Calculated properties

[Ta(O2)(OH)5]2- in aqueous media, distorted pentagonal bipyramidal, singlet, ligand bound by 2 O; ligand, in any protonation state: peroxide
functional: ωB97M-V/SMD//B3LYP-D4 with no outer waters
lowest Wiberg bond order from Ta to the ligand's O: 0.64
highest Wiberg bond order from Ta to the ligand's O: 0.65
lowest Ta–OH Wiberg bond index: 0.62
maximum tantalum–hydroxide bond order (Wiberg): 0.67